1. reaction of GeCl4 with CH3OH to form GeCl3OCH3 and HCl in the gas phase: ωB97M-V//ωB97X-D3(BJ) Eckart transmission coefficient for the highest-energy transition state at 100 °C 1.1, Eckart transmission coefficient for the highest-energy transition state at 200 °C 1, Eckart transmission coefficient for the highest-energy transition state at 300 °C 1, Eckart transmission coefficient for the highest-energy transition state at 400 °C 1
2. formation of Ru(Me-amd)* and O* from RuO(Me-amd)* on the (0001) surface of ruthenium, Me-amd: N,N'-dimethylacetamidinate: harmonic transition-state theory on RPBE//rev-vdW-DF2 decadic logarithm of the forward rate coefficient in s⁻¹ at 200 °C 7.0, decadic logarithm of the forward rate coefficient in s⁻¹ at 300 °C 8.0, decadic logarithm of the forward rate coefficient in s⁻¹ at 400 °C 8.7, log10 of the reverse reaction rate per site in s⁻¹ at unit coverages and 300 °C 4.9
3. amorphous SiO2 with 1.4 free OH per nm², reaction Si* + Htfac(g) → Si(tfac)* + H* (on O) (tfac = trifluoroacetylacetonate) at a top Si atom (originally bonded to 4 O), 1.45 nm² surface cell: r²SCAN+rVV10 (remark: not checked against measurements; one patch of a glass that a learned potential made; the site is in a strained three-membered ring; the surface is metastable, as it has a lower form) energy change on ligand uptake -1.51 eV
4. CH3CHCH2* -> CH3CHCH* + H* on IrSi(011) with Si termination, in the b < a < c setting: r²SCAN+rVV10//rev-vdW-DF2 (remark: the same calculation in rev-vdW-DF2 missed its lab check) transition-state energy relative to the adsorbed reactant 0.82 eV, ETS relative to the gas-phase reactant -0.62 eV
5. amorphous InGaZnO4 (cooled at 3 K/ps), O atom (neighbours Ga at 1.79 Å (which has 3 O), In at 2.14 Å (5 O), In at 2.25 Å (6 O); 1.99 Å from the defect) at an O vacancy (charge +2; the missing O was bonded to 1 In and 2 Ga; nearest metals Ga at 2.2 Å, In at 2.5 Å, Ga at 2.7 Å, Ga at 3.2 Å and In at 3.7 Å): HSE06 on r²SCAN geometries (remark: such values missed their lab check; a learned potential made the glass; includes a lasting rearrangement of the glass) C_Q(¹⁷O) 6.15 MHz, EFG asymmetry parameter η 0.37
6. splitting of chemisorbed HCHO into adsorbed HCO and a hydrogen adatom on Si-terminated NiSi2(111): harmonic transition-state theory on r²SCAN+rVV10//rev-vdW-DF2 (remark: the same calculation in rev-vdW-DF2 missed its lab check on barriers) decadic logarithm of the forward rate coefficient in s⁻¹ at 200 °C -0.2, decadic logarithm of the forward rate coefficient in s⁻¹ at 300 °C 2.1, decadic logarithm of the forward rate coefficient in s⁻¹ at 400 °C 3.7, log10 of the reverse reaction rate per site in s⁻¹ at unit coverages and 300 °C 5.7, log10 of the reaction probability per incident gas molecule at 300 °C -1.6
7. bixbyite In2O3 [Ia-3], Br migration by the interstitial mechanism, path: the lowest for long-range travel, charge +1: HSE06 hybrid DFT (remark: a rival form or path lies close; not checked against measurements) lowest principal value of the migration dipole tensor, P_saddle − ⟨P_ground⟩ with the ground state averaged over its orientations (positive when it dilates the lattice) -4.8 eV, intermediate principal value of the saddle-point elastic dipole tensor relative to the orientation-averaged ground state (positive = expansive) -1.1 eV, ΔP_max, largest principal elastic dipole of the transition state after subtracting the orientation-averaged ground-state dipole (positive for dilatation of the crystal) 8.1 eV
8. a-In–Ga–Zn–O with cation ratio In:Ga:Zn = 2:3:1, O atom (bonded to 3 Ga and 1 Zn; 3.50 Å from the defect) at an O vacancy (charge 0; the missing O was bonded to 1 In and 2 Ga; nearest metals Ga at 1.5 Å, Ga at 1.5 Å, In at 2.3 Å, Ga at 2.7 Å and Ga at 3.5 Å): r2SCAN meta-GGA (remark: not checked against measurements; a learned potential made the glass; with the core hole its sign may differ) initial-state contribution to the O 1s binding energy shift from the average over O atoms in the defect-free film 0.24 eV, initial-state O 1s core-level binding energy shift relative to the same atom in the defect-free structure -0.15 eV
9. parallel-stacked bilayer H-MoTe2 (AbA BcB), strain: -4% biaxial, stacking order: bottom → top, anions: uppercase: rev-vdW-DF2 with spin-orbit coupling (remark: not checked against measurements) EVB(K) − E_(VB−1)(K) 47 meV, mean on-site electrostatic potential of the top layer with respect to that of the bottom layer -33.0 mV
10. clean RuAl(110), C atom (bonded to 2 H and C, and to 2 Ru of the surface; one of 2 alike) of intact adsorbed (2,4-dimethylpentadienyl)(ethylcyclopentadienyl)ruthenium, coverage = 1.00/nm2: r²SCAN+rVV10 (remark: partly dissociated, with a bond stretched by over 18%) d_min(C–H) 1.10 Å, longest C-H bond distance 1.18 Å, carbon–carbon bond length 1.50 Å, shortest adsorbate–surface C–Ru distance 2.17 Å, largest C(adsorbate)–Ru(surface) bond distance 2.39 Å, height relative to the topmost heavy atom of the surface before adsorption 1.9 Å
11. Ge, substitutional Re: DD-RSH-CAM dNN(Re–Ge) at q = 0 2.42 Å, magnitude of the Re displacement from its lattice site for defect charge 0 0.08 Å, dNN(Re–Ge) at q = -1 2.38 Å, magnitude of the Re displacement from its lattice site for defect charge -1 0.02 Å
12. wurtzite GaN containing 33.3 at.% ytterbium relative to total cations, zero pressure, one Ga32Yb16N48 SQS: HSE06 hybrid DFT (remark: not checked against measurements) kt^2 11.1 %
13. the gas-phase dissociative ionization e⁻ + GaHMe2 → GaMe2 + H⁺ + 2 e⁻: ωB97M-V//ωB97X-D3(BJ) (remark: not checked against measurements) 0 K thermochemical threshold energy 16.87 eV
14. clean Cu(111), reaction HfCp(NMe2)3 → Hf(C5H5)(NMe2)2* + NMe2* (HfCp(NMe2)3 = (cyclopentadienyl)tris(dimethylamido)hafnium) at a full inhibitor layer of CF3COOH (bound by CF3COOH → C2O2F3* + ½ H2; 6.1 per nm²), less one molecule per cell,, 1.48 nm² supercell: r²SCAN+rVV10 (remark: not checked against measurements; a surface atom is drawn up, over an unknown barrier; the inhibitors move aside, over an unknown barrier) reaction energy from the separated reactants to the adsorbed products -0.15 eV
15. ZrHfO4 [Pc, no. 7], Ge substitutional on Hf, polar orthorhombic phase, Hf and Zr in alternate (001) planes, charge 0, atom: Hf with 7 O at 2.01 to 2.30 Å, 3.7 Å from the defect: HSE06 ΔSCF on r²SCAN geometries (remark: such values missed their lab check, which had only other elements; the frozen core may make Hf's shifts 10 to 20% too large) binding-energy shift of the Hf 4f photoemission peak from its position in the defect-free material -0.29 eV
16. NbBr5* + SiI3* → NbBr4* + SiBrI3* step on the (10-12) surface of NbSi2 with Si termination: RPBE//rev-vdW-DF2 (remark: further bonds break past the saddle) Ea relative to separately adsorbed reactants 1.26 eV